Simulation summary

| Compound | Space group | Theory | Result |
|---|---|---|---|
| Ca₂Pd₃Au₉ | C222 | r²SCAN | mean Bader charge on calcium atoms 1.49 e; mean Bader charge on palladium atoms -0.01 e; mean Bader charge on gold atoms -0.33 e |
| KLa₄Te₅ | Immm | r2SCAN+rVV10 | mean Bader charge on potassium atoms 0.75 e; mean Bader charge on lanthanum atoms 1.57 e; mean Bader charge on tellurium atoms -1.41 e |
| ordered Rb₀.₅K₀.₅MgH₃ | P4/mmm | r²SCAN | mean Bader charge on rubidium atoms 0.75 e; mean Bader charge on potassium atoms 0.79 e; mean Bader charge on magnesium atoms 1.65 e; mean Bader charge on hydrogen atoms -0.81 e |
| Y₅IrCu₄ | P4/mmm | r²SCAN | mean Bader charge on yttrium atoms 1.55 e; mean Bader charge on iridium atoms -1.99 e; mean Bader charge on copper atoms -1.45 e |
| C₂H₆N₄S | C2/c | r2SCAN+rVV10 | mean Bader charge on carbon atoms 1.40 e; mean Bader charge on hydrogen atoms 0.47 e; mean Bader charge on nitrogen atoms -1.32 e; mean Bader charge on sulfur atoms -0.35 e |
| Sc₄Cu₂AgAl | R3̄m | r²SCAN | mean Bader charge on scandium atoms 1.47 e; mean Bader charge on copper atoms -1.43 e; mean Bader charge on silver atoms -1.73 e; mean Bader charge on aluminum atoms -1.29 e |
| Rh2MnGe | P4/mmm | r²SCAN | mean Bader charge on rhodium atoms -0.60 e; mean Bader charge on manganese atoms 0.90 e; mean Bader charge on germanium atoms 0.30 e |
| Cs2Pd(N3)4 | P21/c | r²SCAN | mean Bader charge on cesium atoms 0.91 e; mean Bader charge on palladium atoms 0.79 e; mean Bader charge on nitrogen atoms -0.22 e |
| ordered SrNi₂Ge₀.₅Si₀.₅ | P3̄m1 | r²SCAN | mean Bader charge on strontium atoms 1.35 e; mean Bader charge on nickel atoms -0.51 e; mean Bader charge on germanium atoms -0.42 e; mean Bader charge on silicon atoms -0.25 e |
| Tl₂TeCl₆ | Fm3̄m | r2SCAN+rVV10 | mean Bader charge on thallium atoms 0.81 e; mean Bader charge on tellurium atoms 1.83 e; mean Bader charge on chlorine atoms -0.57 e |
| MgRh2Zn2 | P4/mbm | r²SCAN | mean Bader charge on magnesium atoms 1.60 e; mean Bader charge on rhodium atoms -0.91 e; mean Bader charge on zinc atoms 0.11 e |
| NiNb₂O₆ | Pbcn | r2SCAN+U | mean Bader charge on nickel atoms 1.42 e; mean Bader charge on niobium atoms 2.85 e; mean Bader charge on oxygen atoms -1.19 e |
| Ag₂CuGeS₄ | Pmn2₁ | r²SCAN | mean Bader charge on silver atoms 0.47 e; mean Bader charge on copper atoms 0.63 e; mean Bader charge on germanium atoms 1.38 e; mean Bader charge on sulfur atoms -0.74 e |
| K2AuTlO | P21/m | r2SCAN+rVV10 | mean Bader charge on potassium atoms 0.79 e; mean Bader charge on gold atoms -0.75 e; mean Bader charge on thallium atoms 0.46 e; mean Bader charge on oxygen atoms -1.30 e |
| AlZr₄S₈ | F4̄3m | r²SCAN | mean Bader charge on aluminum atoms 2.32 e; mean Bader charge on zirconium atoms 2.00 e; mean Bader charge on sulfur atoms -1.29 e |
| KLu(SO₄)₂ | R3̄ | r²SCAN | mean Bader charge on potassium atoms 0.91 e; mean Bader charge on lutetium atoms 2.35 e; mean Bader charge on sulfur atoms 4.10 e; mean Bader charge on oxygen atoms -1.43 e |
| La2MoC2 | Pnma | r²SCAN | mean Bader charge on lanthanum atoms 1.45 e; mean Bader charge on molybdenum atoms 0.54 e; mean Bader charge on carbon atoms -1.72 e |
| Yb7Au3 | P63mc | r²SCAN | mean Bader charge on ytterbium atoms 0.94 e; mean Bader charge on gold atoms -2.19 e |
| Mn₂VS₆ | C2/m | r2SCAN+rVV10 | mean Bader charge on manganese atoms 1.30 e; mean Bader charge on vanadium atoms 1.59 e; mean Bader charge on sulfur atoms -0.70 e |
| Hf₂PdPt₃ | Pmc2₁ | r²SCAN | mean Bader charge on hafnium atoms 1.90 e; mean Bader charge on palladium atoms -0.60 e; mean Bader charge on platinum atoms -1.07 e |
| Ca₆Ag₂In | Immm | r²SCAN | mean Bader charge on calcium atoms 1.18 e; mean Bader charge on silver atoms -2.21 e; mean Bader charge on indium atoms -2.64 e |
| Zr(Se₂O₅)(SeO₄) | Cc | r²SCAN | mean Bader charge on zirconium atoms 2.78 e; mean Bader charge on selenium atoms 2.46 e; mean Bader charge on oxygen atoms -1.13 e |
| Hf₆PdIn₂ | P6̄2m | r²SCAN | mean Bader charge on hafnium atoms 0.88 e; mean Bader charge on palladium atoms -2.27 e; mean Bader charge on indium atoms -1.49 e |
| Cu₂AsSe₂S | Cmc2₁ | r²SCAN | mean Bader charge on copper atoms 0.50 e; mean Bader charge on arsenic atoms 0.65 e; mean Bader charge on selenium atoms -0.49 e; mean Bader charge on sulfur atoms -0.69 e |